Crystal	Case	Method	Remark	Gibbs energy rise at 25 °C (between the two points that set ωB97M-V's barrier) [kJ/mol]
the aqueous cleavage of the Si-O bond of Si(OH)F2-OSiH3 (a cluster model of SiO2) by HF2⁻ with NH4⁺	3 further explicit waters, etchant at 1 mol/L, its parts already together, associative path	B3LYP-D4/C-PCM	this method missed its lab check	46.5
rupture of the Ge–H bond in GeH(GeH3)2-H (a cluster representing germanium) on reaction with HF2⁻ in aqueous medium	6 extra explicit H2O, [etchant] = 1 M, direct route, no adduct	B3LYP-D4/C-PCM	this method missed its lab check; ωB97M-V's barriers for Ge and SiGe are far above those from measured etch rates	130.9
OH⁻-mediated Sc–N bond scission in the ScN model cluster Sc(OH)2(H2O)-NHSc(OH)2(H2O) in water	explicit solvation by 3 extra waters, 1 molar etchant, hydrolytic mechanism	B3LYP-D4/C-PCM	this method missed its lab check; the metal has fewer neighbors than in many solids, so may react far more easily than its film; the metal may hold too few waters; ωB97M-V's barriers on metals are below measured ones; forms with a further bridge, which can be much lower, were left out	38.7
wet-etch step in which aqueous Cl⁻ breaks the Ga-O bond of the Ga2O3 cluster model Ga(OH)2(H2O)-OGa(OH)2(H2O)	3 additional explicit water molecules, 1 M etchant, pathway in which the metal first binds the incoming group	B3LYP-D4/C-PCM	this method missed its lab check; the metal has fewer neighbors than in many solids, so may react far more easily than its film; the metal may hold too few waters; ωB97M-V's barriers on metals are below measured ones; forms with a further bridge, which can be much lower, were left out	30.5
the aqueous cleavage of the Si-H bond of SiH(SiH3)2-H (a cluster model of silicon) by HF with acetic acid	3 further explicit waters, etchant at 1 mol/L, its parts already together, associative path	B3LYP-D4/C-PCM	this method missed its lab check	102.3
the aqueous cleavage of the Si-Si bond of Si(OH)3-SiH3 (a cluster model of silicon) by water (helped by HF)	3 further explicit waters, etchant at 1 mol/L, associative path	B3LYP-D4/C-PCM	this method missed its lab check	115.4
oxidation of the Si–H bond in Si(OH)F2-H by peracetic acid in aqueous solution	3 extra explicit H2O, [etchant] = 1 M, multistep oxidation pathway	B3LYP-D4/C-PCM	this method missed its lab check	71.2
aqueous oxidation of the Si-H bond of SiH-H on an edge of a ten-atom cage cut from silicon and capped with H, as on a (100) face (a cluster model of silicon) by H2O2	3 extra explicit H2O, [etchant] = 1 M, multistep oxidation pathway	B3LYP-D4/C-PCM	this method missed its lab check	137.0
the aqueous cleavage of the Si-Sn bond of SiF3-SnH3 (a cluster model of SiGeSn) by HF	3 further explicit waters, etchant at 1 mol/L, associative path	B3LYP-D4/C-PCM	this method missed its lab check	77.7
aqueous cleavage of the Hf-O bond of Hf(OH)3-OZr(OH)3 (a cluster model of doped or mixed HfO2) by H2O2 (keeping its O-O bond)	3 additional explicit water molecules, 1 M etchant, pathway in which the metal first binds the incoming group	B3LYP-D4/C-PCM	this method missed its lab check; the metal has fewer neighbors than in many solids, so may react far more easily than its film; the metal may hold too few waters; ωB97M-V's barriers on metals are below measured ones; forms with a further bridge, which can be much lower, were left out	50.0
breaking of the silicon-silicon bond in SiHF2-SiH3 (a molecular model of silicon) by liquid water	extra explicit H2O: 3, medium: pure water, mechanism: associative	B3LYP-D4/C-PCM	this method missed its lab check	98.7
H2F3⁻-mediated Si–Ge bond scission in the SiGe model cluster SiH2(GeH3)-GeH3 in water	3 added explicit waters, c(etchant) = 1 mol/L, along the associative path	B3LYP-D4/C-PCM	this method missed its lab check; ωB97M-V's barriers for Ge and SiGe are far above those from measured etch rates	105.1
Si-H bond cleavage in SiH(GeH3)F-H (a cluster model of SiGe) by F⁻ in aqueous solution	3 added explicit waters, c(etchant) = 1 mol/L, along the associative path	B3LYP-D4/C-PCM	this method missed its lab check	91.4
Al–O bond-breaking step in the wet etching of Al2O3 (modeled by the Al(OH)2(H2O)-OAl(OH)2(H2O) cluster) by CH3COOH(aq)	3 additional explicit water molecules, 1 M etchant, pathway in which the metal first binds the incoming group	B3LYP-D4/C-PCM	this method missed its lab check; the metal has fewer neighbors than in many solids, so may react far more easily than its film; the metal may hold too few waters; ωB97M-V's barriers on metals are below measured ones; forms with a further bridge, which can be much lower, were left out	47.1
Si–N bond-breaking reaction of SiF3-NHSiH3 (a cluster representing silicon nitride) with F⁻ and NH4⁺ in water	3 more waters included explicitly, 1 mol dm⁻³ etchant with its components already associated, proceeds associatively	B3LYP-D4/C-PCM	this method missed its lab check; ωB97M-V's Si-N barriers are far below those from measured etch rates	38.7
Si–Si bond hydrolysis by liquid water at the (100)-like SiHF-Si edge site of the H-terminated Si10 cage cluster	extra explicit H2O: 3, medium: pure water, mechanism: associative	B3LYP-D4/C-PCM	this method missed its lab check	93.3
splitting of Si(OSiH3)2(OH)-OSiH3 (SiO2 model cluster) at the Si–O bond by H2O2 (its O–O bond remaining unbroken) under aqueous conditions	3 added explicit waters, c(etchant) = 1 mol/L, along the associative path	B3LYP-D4/C-PCM	this method missed its lab check	90.1
aqueous cleavage of the Si-N bond of Si(SiH3)(NH2)2-NHSiH3 (a cluster model of silicon-rich nitride) by water (helped by H3PO4)	3 added explicit waters, c(etchant) = 1 mol/L, along the associative path	B3LYP-D4/C-PCM	this method missed its lab check; probably overstates the barrier, as another protonated group would leave first; ωB97M-V's Si-N barriers are far below those from measured etch rates	38.8
aqueous cleavage of the Si-Si bond of SiH-Si under the dimer of a nine-atom cage cut from Si(100) and capped with H (a cluster model of silicon) by F⁻	3 extra explicit H2O, [etchant] = 1 M, direct route, no adduct	B3LYP-D4/C-PCM	this method missed its lab check	126.2
the aqueous oxidation of the Si-Si bond of Si(SiH3)2(OH)-SiH3 (a cluster model of silicon) by Br2	3 further explicit waters, etchant at 1 mol/L, one-step oxidation	B3LYP-D4/C-PCM	this method missed its lab check	57.1
the aqueous cleavage of the Si-C bond of Si(OH)3-C≡CH (a cluster model of a low-k film, as made or after a plasma) by water	3 further explicit waters, in pure water, associative path	B3LYP-D4/C-PCM	this method missed its lab check	126.1
Si–O bond cleavage by HF in the low-k organosilicate cluster model Si(CH3)(OH)2-OH in aqueous solution	3 added explicit waters, c(etchant) = 1 mol/L, along the associative path	B3LYP-D4/C-PCM	this method missed its lab check	76.1
aqueous Si–Si bond cleavage in Si(SiH3)2(OH)-SiH3 (a cluster model of silicon) by H2O with the assistance of H3PO4	3 extra explicit H2O, [etchant] = 1 M, direct route, no adduct	B3LYP-D4/C-PCM	this method missed its lab check	125.0
reaction of H3O⁺(aq) with the SiGe model cluster Si(GeH3)(OH)2-GeH3 that hydrolyzes the Si–Ge bond	3 extra explicit H2O, [etchant] = 1 M, direct route, no adduct	B3LYP-D4/C-PCM	this method missed its lab check; probably too high, as the hydronium must stay beside the bond; ωB97M-V's barriers for Ge and SiGe are far above those from measured etch rates	133.0